zinc-blende aluminum antimonide (110) on top of cubic copper(I) iodide (110) by HSE06 (remark: not checked against measurements) => ΔE$_v$ (AlSb relative to CuI) 0.73 eV, ΔE$_c$ (AlSb relative to CuI) -0.26 eV
interface of Bi0.5La0.5GaO3 with lead titanate, coherently strained to (001)-oriented Bi0.5La0.5GaO3 by a dielectric-dependent hybrid + SOC => ΔE$_v$ (Bi0.5La0.5GaO3 relative to PbTiO3) -0.573 eV, calculated band gap of Bi0.5La0.5GaO3 4.082 eV, calculated band gap of PbTiO$_3$ 2.363 eV
tetragonal zirconium monosulfide (001) on top of trigonal lithium hexafluorozirconate (20$\bar{2}$1) by r2SCAN+rVV10 with HSE06 band edges (remark: this method failed a lab check: a barrier's change between two metals on one substrate) => electron barrier height 0.93 eV, hole barrier height 8.05 eV
gallium nitride–La$_{0.6}$Ta$_{0.4}$O$_{1.9}$ interface by r2SCAN with hybrid band edges (remark: a learned potential made the glass; this method failed a lab check: barrier for electrons) => electron barrier height 1.873 eV
tetragonal tin monoxide (001) grown on orthorhombic tantalum(V) nitride (110) by r2SCAN+rVV10 => work of separation 0.57 J/m², shortest nearest-neighbor distance across the interface 2.36 Å, potential step due to the interface dipole -0.15 eV
rhodium containing dissolved yttrium at 850 kelvin by r2SCAN => free energy change per solute atom on segregation from the bulk to grain boundaries -1.248 eV, most negative segregation energy -1.507 eV, misfit volume ΔV 9.487 Å³
rhodium (001)–lanthanum aluminate (11$\bar{2}$0) interface by r2SCAN+rVV10 with HSE06 band edges => electron barrier height 2.06 eV
tetragonal AgLaOS (001) on top of α-BaCu$_2$S$_2$ (100) by r2SCAN+rVV10 with HSE06 band edges => ΔE$_v$ (AgLaOS relative to BaCu$_2$S$_2$) -0.46 eV, ΔE$_c$ (AgLaOS relative to BaCu$_2$S$_2$) -0.10 eV
hexagonal tungsten mononitride (10$\bar{1}$0) grown on cubic lead sulfide (100) by r2SCAN+rVV10 (remark: this method failed a lab check: work of separation) => work of separation 0.85 J/m²
ErPt2 on GaN(000-1) by r2SCAN => specific interfacial energy 1.31 J/m²
F-43m CuCl(110) on P-4m2 Ga2AsP(112) [zincblende (110)], fit 2 by HSE06 (remark: not checked against measurements) => ΔE$_v$ (CuCl relative to Ga$_2$AsP) -0.31 eV, ΔE$_c$ (CuCl relative to Ga$_2$AsP) 0.28 eV
zirconium (0001)–pentamolybdenum trisilicide (101) interface by r2SCAN+rVV10 (remark: this method failed its lab check) => work of separation 4.38 J/m², adhesion work (no more than twice the surface energy of the metal) 3.90 J/m², contact angle θ 0 °